At the r²SCAN level, the C-O pair, with C interstitial and O substituting off-center for Ir, in Ir (iridium) (Fm3̄m) (108-site supercell, C–O distance 1.25 Å, 3 shared host neighbors, C coordinated by 3 Ir and O by 12 Ir) (remark: not checked against measurements; may include binding to the vacancy beside O; the interaction reaches far, so further shells and periodic images may matter) shows a pair binding energy (positive when binding is favorable) of 1.180 eV. At the PBEsol on rescaled r2SCAN geometries level, interstitial O paired with Ru substituting for Al in Al (aluminium) (Fm3̄m) (separated by 4.35 Å, 1 host atom adjacent to both, 4 Al around O, 108-site supercell) (remark: not checked against measurements; takes r2SCAN's k-mesh correction, which is too large for this functional; may not be converged with the k-mesh) shows a pair binding energy (positive when binding is favorable) of 0.034 eV. According to r2SCAN+rVV10, one Fe atom on free-standing pristine monolayer 1H-MoTe2 (remark: this method missed its lab check) has an E_sheet + E_free atom − E_sheet+atom at the most stable site of 3.47 eV, a saddle-point energy for permeation relative to the free atom of -0.78 eV, an energy change on moving one Fe atom from the bulk to its most stable site of 1.41 eV and an energy relative to bulk Fe at the transition state for passing through of 4.11 eV. According to rev-vdW-DF2 on r2SCAN+rVV10 geometries, one Ru atom on unsupported monolayer h-BN with one missing B atom (remark: the same calculation in r2SCAN+rVV10 missed its lab check) has an E_sheet + E_free atom − E_sheet+atom at the most stable site of 9.39 eV, a saddle-point energy for permeation relative to the free atom of -7.38 eV, a most favourable site energy, adatom on the perfect sheet taken as zero of -8.24 eV and a ΔETS for passing through the sheet (ref. adatom on pristine sheet) of -6.23 eV. At the HSE06+rVV10 on r2SCAN+rVV10 geometries level, single Cs atom on free-standing graphene with a six-atom vacancy (one ring removed) whose 6 edge atoms are substituted by O (remark: the same calculation in r2SCAN+rVV10 missed its lab check) shows an E_sheet + E_free atom − E_sheet+atom at the most stable site of 2.24 eV, a saddle-point energy for permeation relative to the free atom of -1.99 eV, a most favourable site energy, adatom on the perfect sheet taken as zero of -0.59 eV and a ΔETS for passing through the sheet (ref. adatom on pristine sheet) of -0.34 eV. At the RPBE on r2SCAN+rVV10 geometries level, single Mg atom on suspended single-layer InSe with one V_Se in the top face (remark: the same calculation in r2SCAN+rVV10 missed its lab check; a lower state that displaces an atom of the sheet isn't counted) shows an E_sheet + E_free atom − E_sheet+atom at the most stable site of 0.80 eV and a most favourable site energy, adatom on the perfect sheet taken as zero of -0.84 eV. According to r2SCAN+rVV10, one Cr atom on free-standing monolayer 1H-WSe2 with one Se vacancy in the upper face (remark: this method missed its lab check) has an E_sheet + E_free atom − E_sheet+atom at the most stable site of 2.70 eV, a saddle-point energy for permeation relative to the free atom of 0.41 eV, an energy change on moving one Cr atom from the bulk to its most stable site of 1.04 eV, an energy relative to bulk Cr at the transition state for passing through of 4.15 eV, a most favourable site energy, adatom on the perfect sheet taken as zero of -1.82 eV and a ΔETS for passing through the sheet (ref. adatom on pristine sheet) of 1.29 eV. According to RPBE-D3(0) on r2SCAN+rVV10 geometries, a single Br atom on freestanding graphene with a pore formed by removing one C₆ ring and replacing the 6 edge atoms with O (remark: barely checked against measurements) has an E_bind at the global-minimum site (free-atom reference, bound states positive) of 0.91 eV and an energy relative to ½ Br2 (at its deepest site) of 0.20 eV. At the RPBE on r2SCAN+rVV10 geometries level, one Zr atom on free-standing monolayer 1H-MoSe2 with two Se vacancies, one in each face and as close as they can be (remark: the same calculation in r2SCAN+rVV10 missed its lab check) shows an E_sheet + E_free atom − E_sheet+atom at the most stable site of 5.38 eV, a saddle-point energy for permeation relative to the free atom of -2.93 eV, a most favourable site energy, adatom on the perfect sheet taken as zero of -3.49 eV and a ΔETS for passing through the sheet (ref. adatom on pristine sheet) of -1.04 eV. At the HSE06+rVV10 on r2SCAN+rVV10 geometries level, Zr on free-standing graphene with an N_4 divacancy (N substituting rim carbons) (remark: the same calculation in r2SCAN+rVV10 missed its lab check) shows an E_sheet + E_free atom − E_sheet+atom at the most stable site of 8.99 eV, a saddle-point energy for permeation relative to the free atom of -7.57 eV, a most favourable site energy, adatom on the perfect sheet taken as zero of -6.99 eV and a ΔETS for passing through the sheet (ref. adatom on pristine sheet) of -5.57 eV. According to rev-vdW-DF2 on r2SCAN+rVV10 geometries, one V atom on suspended single-layer 1H-WS₂ with a vacancy cluster of one W plus its six nearest-neighbour S atoms (remark: the same calculation in r2SCAN+rVV10 missed its lab check; the empty opening is metastable) has an E_sheet + E_free atom − E_sheet+atom at the most stable site of 6.91 eV and a most favourable site energy, adatom on the perfect sheet taken as zero of -4.70 eV. According to RPBE on rescaled r2SCAN geometries, the complex of an interstitial C atom and a substitutional S_Cu defect in Cu (copper) (Fm3̄m) (separated by 4.03 Å, 1 host atom adjacent to both, 6 Cu around C, 108-site supercell) (remark: not checked against measurements; may not be converged with the k-mesh) has a pair binding energy (positive when binding is favorable) of -0.012 eV.